Calculated properties

When B3N2As (space group P3m1) (pressure: 8 GPa) is calculated with DFT-PBEsol, the out-of-plane (c-axis) ρλ product is 22.86 10⁻¹⁶ Ω m².